Computed values

Within DFT (r2SCAN), tetragonal Mg4NiZn (space group I4/mcm) is found to have an interband imaginary permittivity ε″ at 3 eV of 7.9 and an interband imaginary permittivity ε″ at 5 eV of 2.1.
Within DFT (r2SCAN), cubic V15Rh (space group Pm-3m) is found to have an interband imaginary permittivity ε″ at 0.5 eV of 62, an interband imaginary permittivity ε″ at 0.75 eV of 28, an interband imaginary permittivity ε″ at 1 eV of 29, an interband imaginary permittivity ε″ at 1.25 eV of 26, an interband imaginary permittivity ε″ at 1.5 eV of 26 and an interband imaginary permittivity ε″ at 2 eV of 23.
Y6P3Se2S (space group C2/m) was studied in DFT (r2SCAN), where its interband imaginary permittivity ε″ at 0.5 eV equals 4.6, its interband imaginary permittivity ε″ at 0.75 eV equals 1.5, its interband imaginary permittivity ε″ at 1 eV equals 6.6, its interband imaginary permittivity ε″ at 1.25 eV equals 4.1, its interband imaginary permittivity ε″ at 1.5 eV equals 2.0 and its interband imaginary permittivity ε″ at 2 eV equals 1.1.
Within DFT (r2SCAN), rhombohedral BaMgPdAl (space group R3m) is found to have an interband imaginary permittivity ε″ at 3 eV of 6.2 and an interband imaginary permittivity ε″ at 5 eV of 3.5.
Pt5Ag3 (space group Amm2) was studied in DFT (r2SCAN), where its interband imaginary permittivity ε″ at 3 eV equals 10 and its interband imaginary permittivity ε″ at 5 eV equals 4.8.
tetragonal SrPdSb (space group I4_1md) was studied in r2SCAN+rVV10, where its interband imaginary permittivity ε″ at 0.5 eV equals 28, its interband imaginary permittivity ε″ at 0.75 eV equals 14, its interband imaginary permittivity ε″ at 1 eV equals 11, its interband imaginary permittivity ε″ at 1.25 eV equals 8.1, its interband imaginary permittivity ε″ at 1.5 eV equals 9.6 and its interband imaginary permittivity ε″ at 2 eV equals 13.
rhombohedral Th3Au4 (space group R-3) was studied in DFT (r2SCAN), where its interband imaginary permittivity ε″ at 3 eV equals 7.5 and its interband imaginary permittivity ε″ at 5 eV equals 7.7.
ScMgIr2Ga2 (space group P-3m1) was studied in DFT (r2SCAN), where its interband imaginary permittivity ε″ at 0.5 eV equals 20, its interband imaginary permittivity ε″ at 0.75 eV equals 31, its interband imaginary permittivity ε″ at 1 eV equals 30, its interband imaginary permittivity ε″ at 1.25 eV equals 34, its interband imaginary permittivity ε″ at 1.5 eV equals 35 and its interband imaginary permittivity ε″ at 2 eV equals 23.
CrB-type MoB was studied in DFT (r2SCAN), where its interband imaginary permittivity ε″ at 0.5 eV equals 36, its interband imaginary permittivity ε″ at 0.75 eV equals 33, its interband imaginary permittivity ε″ at 1 eV equals 39, its interband imaginary permittivity ε″ at 1.25 eV equals 37, its interband imaginary permittivity ε″ at 1.5 eV equals 40 and its interband imaginary permittivity ε″ at 2 eV equals 18.
Within DFT (r2SCAN), monoclinic La3Ni7Ga4 (space group C2/m) is found to have an interband imaginary permittivity ε″ at 3 eV of 13 and an interband imaginary permittivity ε″ at 5 eV of 6.9.
La3Pt4Zn2 (space group C2/m) was studied in DFT (r2SCAN), where its interband imaginary permittivity ε″ at 0.5 eV equals 62, its interband imaginary permittivity ε″ at 0.75 eV equals 44, its interband imaginary permittivity ε″ at 1 eV equals 33, its interband imaginary permittivity ε″ at 1.25 eV equals 27, its interband imaginary permittivity ε″ at 1.5 eV equals 22 and its interband imaginary permittivity ε″ at 2 eV equals 13.
Within DFT (r2SCAN), orthorhombic Mo2CoRh (space group Pmmm) is found to have an interband imaginary permittivity ε″ at 3 eV of 25 and an interband imaginary permittivity ε″ at 5 eV of 11.
Within r2SCAN+rVV10, Sn4BiSb (space group Pmmm) is found to have an interband imaginary permittivity ε″ at 3 eV of 6.6 and an interband imaginary permittivity ε″ at 5 eV of 3.8.
Within r2SCAN+rVV10, monoclinic In2GaBi (space group P2_1/m) is found to have an interband imaginary permittivity ε″ at 3 eV of 10 and an interband imaginary permittivity ε″ at 5 eV of 2.3.
ZrNb4Ru5 (space group P4/mmm) was studied in DFT (r2SCAN), where its interband imaginary permittivity ε″ at 0.5 eV equals 96, its interband imaginary permittivity ε″ at 0.75 eV equals 49, its interband imaginary permittivity ε″ at 1 eV equals 29, its interband imaginary permittivity ε″ at 1.25 eV equals 22, its interband imaginary permittivity ε″ at 1.5 eV equals 20 and its interband imaginary permittivity ε″ at 2 eV equals 23.
Within DFT (r2SCAN), Sr2Ir3CuSn4 (space group P-4m2) is found to have an interband imaginary permittivity ε″ at 3 eV of 7.3 and an interband imaginary permittivity ε″ at 5 eV of 6.7.